formula  method  remark  result
Li2S(110) on top of ZrOS(110)  r2SCAN+rVV10 with HSE06 band edges  -  valence-band offset (Li2S minus ZrOS) -0.103 eV; conduction-band offset (Li2S minus ZrOS) 0.740 eV
I-42m Cu2CdSiTe4(110) on P63/mmc WSe2(0001)  r2SCAN+rVV10  -  interfacial work of separation 0.209 J/m2; minimum interfacial distance 2.47 Å; interface dipole Δ 0.549 eV
LiOH(001) grown on Sr3SiO(010)  r2SCAN+rVV10  -  interfacial work of separation 0.657 J/m2; minimum interfacial distance 1.61 Å; interface dipole Δ -1.60 eV
Pt(111)/IrF3(0001) contact  r2SCAN+rVV10 with HSE06 band edges  this method failed a lab check: a barrier's change between two metals on one substrate  n-type SBH 2.30 eV; p-type SBH 0.925 eV